orthorhombic cesium bromodiiodide (No. 62) by r²SCAN+rVV10 => effective hole mass parallel to a 2.2 mₑ, c-axis hole effective mass 11 mₑ, m*h,b 12 mₑ
monoclinic NaCu2(SO4)2(OH)·H2O (No. 8) by DFT-r2SCAN => m*h,b 5.9 mₑ, hole effective mass mh* at 6° from [100] 7.8 mₑ
triclinic Rb4In2S5 (No. 2) by r²SCAN+rVV10 => effective hole mass along a direction tilted 8° from the normal to the b–c plane 3.0 mₑ, effective mass of holes at 8° to the c-axis 12 mₑ
orthorhombic RbAuH (No. 65) by r²SCAN+rVV10 => effective hole mass parallel to a 0.24 mₑ, c-axis hole effective mass 0.98 mₑ, m*h,b 5.3 mₑ
monoclinic BiGaHfO5 (No. 15) by DFT-r2SCAN => effective hole mass along a direction tilted 14° from the normal to the b–c plane 0.70 mₑ, m*h,b 0.81 mₑ, effective mass of holes at 14° to the c-axis 3.2 mₑ
trigonal Ba3Sc2UO9 (No. 164) by DFT-r2SCAN => mh (∥ ab) 1.5 mₑ, c-axis hole effective mass 2.5 mₑ
β-lithium orthotantalate (No. 15) by DFT-r2SCAN => hole effective mass at 29 degrees from the direction perpendicular to the ab plane 3.6 mₑ, hole effective mass mh* at 29° from [100] 4.7 mₑ, m*h,b 5.9 mₑ
Mn3Sb5O9I3 (P-1) by r²SCAN+U+rVV10 => hole effective mass mh* at 26° to the [1−1−1] axis 3.4 mₑ, effective mass of holes at 26° to the b-axis 7.3 mₑ, hole effective mass mh* at 6° to the [101] axis 12 mₑ
W4O4(PO4)5 (Cc) by r²SCAN+U => effective hole mass parallel to a 16 mₑ
Ta2RuPdSn2 (I-42d) by DFT-r2SCAN => mh (∥ ab) 1.1 mₑ, c-axis hole effective mass 3.3 mₑ
triclinic Y3NCl6 (No. 2) by DFT-r2SCAN => hole effective mass mh* at 10° to the [1−10] axis 3.1 mₑ, hole effective mass mh* at 6° to the [111] axis 9.6 mₑ, hole effective mass mh* at 11° to the [11−1] axis 12 mₑ
tetragonal cesium tetrabromopalladate(II) (No. 123) by r²SCAN+rVV10 => mh (∥ ab) 16 mₑ, c-axis hole effective mass 4.8 mₑ
triclinic C20H23N3O7 (No. 1) by r²SCAN+rVV10 => hole effective mass mh* at 6° to the [110] axis 8.5 mₑ, hole effective mass mh* at 3° to the [1−10] axis 15 mₑ
orthorhombic AlCrO2Cl2 (No. 25) by r²SCAN+U+rVV10 => m*h,b 0.47 mₑ
monoclinic Ca3Th2ZrP6 (No. 12) by DFT-r2SCAN => effective hole mass parallel to a 0.40 mₑ, m*h,b 0.40 mₑ, hole effective mass perpendicular to the ab plane 0.70 mₑ
rhombohedral CaMgAsBr (No. 166) by r²SCAN+rVV10 => mh (∥ ab) 0.82 mₑ
trigonal CsYSnBr6 (No. 149) by r²SCAN+rVV10 => mh (∥ ab) 4.6 mₑ, c-axis hole effective mass 12 mₑ
Cs3Rb3Zn2O5 (Cm) by DFT-r2SCAN => hole effective mass mh* at 16° to the [101] axis 7.9 mₑ, m*h,b 20 mₑ, hole effective mass mh* at 17° to the [10−1] axis 37 mₑ
chalcopyrite silver gallium diselenide (No. 122) by DFT-r2SCAN => mh (∥ ab) 0.88 mₑ, c-axis hole effective mass 0.35 mₑ
LaSi3N5 (P212121) by DFT-r2SCAN => m*h,b 2.1 mₑ, c-axis hole effective mass 2.1 mₑ, effective hole mass parallel to a 10 mₑ
tetragonal MgMnGaO4 (No. 91) by r²SCAN+U => mh (∥ ab) 30 mₑ, c-axis hole effective mass 4.9 mₑ
orthorhombic SrAl2Te2Se2 (No. 66) by r²SCAN+rVV10 => m*h,b 0.33 mₑ, effective hole mass parallel to a 1.0 mₑ, c-axis hole effective mass 1.9 mₑ
triclinic CsSnSe3 (No. 2) by r²SCAN+rVV10 => hole effective mass at 34 degrees from the direction perpendicular to the ab plane 1.0 mₑ, effective mass of holes at 31° to the b-axis 2.5 mₑ, hole effective mass mh* at 19° from [100] 4.1 mₑ
monoclinic CaMoSbO6 (No. 15) by r²SCAN+U => hole effective mass mh* at 7° to the [10−1] axis 5.5 mₑ, m*h,b 9.2 mₑ, hole effective mass mh* at 28° to the [101] axis 18 mₑ